Within ωB97X-D3(BJ), the pre-reactive complex in the gas-phase reaction of NbBr$_{5}$ with (CH$_{3}$)$_{3}$CNH$_{2}$ forming Nb((CH$_{3}$)$_{3}$CNH)Br$_{4}$ and HBr (singlet) is found to have a Nb-Br distance (bond that the reaction breaks) of 2.50 Å, a Nb-Br Mayer bond order (bond that the reaction breaks) of 1.11, a H-N distance (bond that the reaction breaks) of 1.02 Å, a H-N Mayer bond order (bond that the reaction breaks) of 0.95, a Nb-N distance (bond that the reaction forms) of 2.37 Å and a Nb-N Mayer bond order (bond that the reaction forms) of 0.41.